| formula | symmetry | system | theory | result |
|---|---|---|---|---|
| In3Ga2Sn2 | No. 12 | - | DFT (PBEsol) | smallest interatomic separation 2.702 Å |
| HfNbCS | No. 187 | - | r2SCAN meta-GGA | a 3.352 Å; c 11.73 Å |
| Cu2GeS2Se | Imm2 | Zn substituting for Cu, 1 in 10 | r2SCAN meta-GGA | substitution energy -0.23 eV |
| Y2PtIn | P4/mmm | - | DFT (PBEsol) | average DOS within approximately ±0.2 eV of the Fermi level 0.651 states/eV per atom; mean Fermi velocity ⟨v_F⟩ 4.580 10⁵ m/s; shear modulus (VRH average) 31.48 GPa; E_VRH 83.77 GPa; elastic constant C11 124.9 GPa; elastic constant C12 60.44 GPa |